Calculated properties

Formula & Symmetry & Case & Method & Remark & Result \\
\hline
TiN (titanium nitride) & Fm-3m & type A step edge (close-packed, square-microfaceted) on the titanium-terminated (111) face, single-height step on vicinal (335) with 9.5 Å wide terraces, no reconstruction, PBEsol lowest-energy edge at midpoint chemical potentials, minimum coordination number 3 at N, 1.3 extra N atoms per repeat unit with respect to the bulk and terraces, at the N site with coordination number 5 within 2.53 Å & PBEsol & - & atomic shift from the bulk-truncated position perpendicular to the vicinal plane (positive toward the vacuum) 0.04 Å; average change from bulk in the lengths of bonds to neighboring atoms -2.0 % \\
Mo (molybdenum) & Im-3m & ordered alloy formed by replacing 1 out of every 16 Mo atoms with Ru, neutral Mo$_{15}$Ru supercell, space group Pm-3m & RPBE & - & average lattice parameter a referred to the host unit cell 3.168 Å \\
scandium- and hydrogen-doped tetragonal HfO$_2$ (space group P42/nmc) with Sc on 6.25% of the cation sites and H on 3.12% of the anion sites & - & σ = 0, single SQS configuration, Hf$_{30}$Sc$_2$O$_{62}$H$_2$ & r²SCAN+rVV10 & - & effective coordination number (ECN) of Sc 6.2; mean bond distance of Sc to its bonded neighbours 2.110 Å; effective coordination number (ECN) of Hf 6.6; mean bond distance of Hf to its bonded neighbours 2.133 Å; effective coordination number (ECN) of O 3.3; mean bond distance of O to its bonded neighbours 2.134 Å \\
sinoite (disilicon dinitride oxide) & - & (N$_\text{O}$–C$_\text{N}$) defect complex, charge +1, spin 1/2, about C1 symmetry, nucleus: Si with 4 N at 1.69 to 1.87 Å, 1.87 Å from the atom with the most spin & HSE06 & - & net unpaired spin inside the atomic Voronoi polyhedron 0.004 electrons; atomic s spin population ρ$_s$ (PAW sphere) -0.002 electrons; PAW-sphere p spin population of the atom -0.004 electrons; d-projected spin magnetization within the atom's PAW sphere 0.003 electrons \\
SiHI2 adsorbed on Si-terminated Mo3Si(110) precovered with 14.8 F per nm² & - & 1.35 nm² cell & r²SCAN+rVV10//rev-vdW-DF2 & the same calculation in rev-vdW-DF2 missed its lab check on clean surfaces; the surface itself rearranges; the layer rearranges into a higher form than its reference, and a lower one may exist; an adsorbed state may be short-lived; the layer has a lower arrangement that the search missed; may include a further rebuilding of the surface & change in adsorption energy relative to the clean surface (positive = weaker binding) 1.61 eV \\
cyclo[C(CH$_2$CH$_3$)CH$_2$CH$_2$CH$_2$CH$_2$]* → cyclo[C(CH$_2$CH$_3$)CH$_2$CH$_2$CH$_2$CH]* + H* on the Al-terminated (100) surface of NiAl & - & - & RPBE//rev-vdW-DF2 & - & activation energy (E$_a$) relative to the adsorbed reactant state 1.01 eV \\
a-In–Ga–Zn–O with cation ratio In:Ga:Zn = 5:1:3 & - & Zn atom (bonded to 4 O; 2.81 Å from the defect) at interstitial H (charge -1; as a hydroxyl; nearest metals Zn at 2.5 Å, Zn at 2.8 Å, In at 2.8 Å, In at 2.8 Å and Zn at 2.8 Å) & r2SCAN & not checked against measurements; a learned potential made the glass; it may ionize in a larger cell; metals trap two of the electrons, and in HSE06 such forms are almost never as stable as charge +1; includes a lasting rearrangement of the glass; without the cell's charged background, about 0.2 eV higher per unit of positive charge; with the core hole its sign may differ & Zn 1s BE shift (initial state only) vs. mean Zn BE of the defect-free film -0.02 eV; initial-state Zn 1s core-level shift (CLS) from the same atom's binding energy in the pristine structure 0.00 eV \\
4H-silicon carbide & - & (P$_\text{C}$–B$_\text{C}$) defect complex, 4H polytype, charge +1, spin 1/2, on the quasi-cubic site of C and the quasi-cubic site of C, about C1 symmetry, nucleus: Si with 3 C at 1.88 to 1.89 Å and 1 B at 1.94 Å, 1.94 Å from the atom with the most spin, mean of 2 alike & DD-PBE0 on HSE06 geometries & the isotropic part lacks core polarization & ²⁹Si Fermi contact term 16.0 MHz; ²⁹Si anisotropic HFCC A$_{aniso}$ (A∥ = A$_{iso}$ + 2A_aniso) 0.37 MHz \\
hydroxylated m-HfO$_2$(001) with 7.6 bridging OH/nm² & - & band of the bend of OH bonded to two Hf (mixed with the antisymmetric Hf-O stretch of O bonded to three Hf; the 4th highest in wavenumber of 4 such; one mode per cell) at the reacting site after the step O-H* + O-HfCl3* → (O)2HfCl2* + HCl (earlier: HfCl4 binds at O-H and loses Cl as HCl; one surface proton had also moved), 1.1 nm² supercell & r²SCAN+rVV10 & not checked against measurements; the product may have lower forms & infrared intensity per cell for polarization perpendicular to the surface 20 km/mol \\
Cu$_2$O (cuprous oxide) & Pn-3m & Cl$_\text{O}$ center, total magnetization (μB): 0 for q = +1, 1 for q = 0 & DD-r²SCAN & it has rearranged away from the named sites; one charge is never the lowest (negative U); such values missed their lab check & Franck–Condon relaxation energy in charge state +1 after a vertical transition from charge state 0 0.86 eV \\
bixbyite In2O3 & Ia-3 & Au on In's site, charge +1, spin 1/2, on the In site with 6 O at a mean 2.18 Å, about Ci symmetry, nucleus: In with 6 O at 2.12 to 2.28 Å, 3.38 Å from the atom with the most spin, mean of 2 alike & HSE06 & this charge is never the stable one & C$_Q$(¹¹⁵In) 180 MHz; η$_Q$ 0.56; net unpaired spin inside the atomic Voronoi polyhedron -0.002 electrons; atomic s spin population ρ$_s$ (PAW sphere) -0.002 electrons; PAW-sphere p spin population of the atom -0.001 electrons \\
CdCl$_2$ stacked parallel on SnSe$_2$ at the halfway registry between AbC AbC and AbC BcA & - & registry given bottom first, anions in caps, strained to a shared lattice constant a & optB86b-vdW & not checked against measurements & Δφ (electrostatic potential in vacuum, above minus below) 64.9 mV \\
β-Si$_3$N$_4$(0001) with 6.0 NH$_2$/nm² and 6.0 NH/nm² & - & band of the antisymmetric C-H stretch of CH3 bonded to C (4 modes per cell) at the reacting site after the step Ru(dmbd)(CO)3 → Ru(dmbd)(CO)2* + CO (dmbd = 2,3-dimethylbutadiene), 1.5 nm² supercell & r²SCAN+rVV10 & such values missed their lab check in r2SCAN+rVV10; the product may have lower forms & intensity-weighted band centre (harmonic) 3089 cm^-1; ν$_{anh}$ (Morse estimate) 2961 cm^-1; harmonic frequency of the deuterated isotopologue (D replacing H) 2285 cm^-1 \\
amorphous gallium-zinc oxide (2:1 Ga:Zn) & - & Zn atom (bonded to 4 O; 3.19 Å from the defect) at interstitial H (charge -1; as a hydroxyl; nearest metals Ga at 2.5 Å, Ga at 2.5 Å, Ga at 2.6 Å, Ga at 3.0 Å and Ga at 3.1 Å) & HSE06 on r²SCAN geometries & such values missed their lab check; a learned potential made the glass; metals trap two of the electrons; includes a lasting rearrangement of the glass & ⁶⁷Zn quadrupole coupling constant (C_Q) 16.3 MHz \\
gaseous Mg(OH)(OtBu) & - & name: (tert-butoxo)(hydroxo)magnesium & binary-encounter-Bethe (BEB) theory on G0W0 levels//ωB97X-D3(BJ) & this method missed its lab check & maximum total electron ionization cross section σ$_{max}$ 18.5 Å² \\
amorphous Al2O3 with 7.2 OH per nm² & - & surface Al atom (bonded to 5 O, and to O of the adsorbate; 1.9 Å below the adsorbate-free surface's top heavy atom) beside intact adsorbed Si(OEt)4, coverage 0.45 per nm² & r²SCAN+rVV10 & one small patch, and a learned potential made the glass; the surface is metastable, as it has a lower form & d$_{min}$(Al–O) 1.82 Å; longest Al-O bond distance 2.16 Å; Al–O(ads) bond length 2.03 Å \\
RuAl (ruthenium aluminide) & Pm-3m & Cu_Ru–Cu_Ru defect pair, CsCl-type, supercell with 108 lattice sites, 4.21 Å apart after relaxation, sites 4.22 Å apart in the perfect lattice, 4 host neighbours in common & PBEsol on rescaled r²SCAN geometries & not checked against measurements & binding energy (positive for attraction) -0.004 eV \\
GaN (gallium nitride) & P6$_3$mc & lattice N atom given an initial recoil energy, wurtzite, coordinated by 4 Ga, 192-atom supercell at 0 K, recoil direction about 3° from [000-1] and 3° from the direction to a bonded neighbor, impact parameter 0.1 Å with the Ga atom 1.9 Å ahead, single trajectory at a recoil energy of 74 eV & HSE06 on r²SCAN geometries & not checked against measurements & excess energy of the relaxed damaged cell over the undamaged cell 8.02 eV \\
amorphous indium-zinc oxide (1:5 In:Zn) & - & In atom (bonded to 5 O; 3.20 Å from the defect) at an O vacancy with one H 2.6 Å away (charge +1; as H on metal; the missing O was bonded to 1 In and 3 Zn; the metals nearest to the vacant site are Zn at 2.4 Å, Zn at 2.6 Å, Zn at 2.7 Å, In at 2.9 Å and Zn at 3.1 Å) & HSE06 on r²SCAN geometries & such values missed their lab check, which had only other elements; a learned potential made the glass; includes a lasting rearrangement of the glass & ¹¹⁵In NMR quadrupolar coupling parameter C_Q -208 MHz \\
pristine GaAs (110) facet & - & N atom (bonded to 2 C and Si, and to Ga of the surface) of intact adsorbed SiH(NMe2)3, coverage = 0.74/nm2 & r²SCAN ΔSCF on r²SCAN+rVV10 geometries & not checked against measurements & N 1s core-electron binding energy shift (ΔCEBE) from N attached to 2 C and one Si in gaseous (Me2N)3SiH 0.59 eV; initial-state contribution to the N 1s core-level shift relative to N bonded to 2 C and Si in gas-phase SiH(NMe2)3 2.64 eV; screening part of the nitrogen 1s chemical shift, ref. N bound to 2 C and Si in gaseous 3DMAS -2.05 eV \\
aqueous Si(SiH$_3$)$_3$-H + H2O reaction (Si-H cleavage, Si cluster model) & - & no extra explicit waters, [etchant] = 1 mol/L, direct path with no adduct formed & DLPNO-CCSD(T)/CBS//B3LYP-D4 plus ωB97M-V/SMD solvation & this method missed its lab check & Gibbs energy of activation at 25 °C taken as the largest increase from the reactants or any preceding minimum 203.4 kJ/mol; log10 of the pseudo-first-order Eyring rate constant per bond in s⁻¹ at 25 °C in pure water -22.8 \\
Ga$_2$O$_3$ (amorphous) & - & reaction Ga-O + H2 → Ga-H + H-O of one molecule with one Ga-O bond, lowest-lying among such bonds considered & r²SCAN on r²SCAN+rVV10 geometries & the same calculation in r2SCAN+rVV10 missed its lab check on reaction energies; a learned potential made the glass; the search is unsure in glasses with a metal; reducing the cations instead may be far more favourable; the attacked bond doesn't fully break & energy of reaction from the separated gas molecule and glass, negative when energetically favored -0.52 eV \\
a-In–Ga–Zn–O with cation ratio In:Ga:Zn = 3:2:1 & - & O atom (bonded to 2 In, 1 Ga and 1 Zn; 3.22 Å from the defect) at interstitial H (charge -1; as H on metal; nearest metals Zn at 1.8 Å, In at 1.8 Å, In at 2.7 Å, Zn at 3.3 Å and Zn at 3.3 Å) & r2SCAN & not checked against measurements; a learned potential made the glass; usually not the lowest form at this charge; without the cell's charged background, about 0.2 eV higher per unit of positive charge; with the core hole its sign may differ & O 1s BE shift (initial state only) vs. mean O BE of the defect-free film -0.02 eV; initial-state O 1s core-level shift (CLS) from the same atom's binding energy in the pristine structure 0.03 eV \\
clean InP(110) slab & - & etch step *InF + HF(g) → *InF-F + H (on 1 P), where F is shared with In (HF splitting its H-F bond; once the site has reacted with 1 HF), surface unit cell of 1.47 nm² & HSE06-D3(BJ)//r²SCAN+rVV10 & not checked against measurements & pre-reaction adsorption energy, negative for a bound state -1.06 eV; product energy with respect to the separated reactants -0.55 eV \\